formula & space group & theory & average electron effective mass [m_e] \\
\hline
HgZnCdMgTe4 & Aem2, #39 & GLLB-SC & 0.10 \\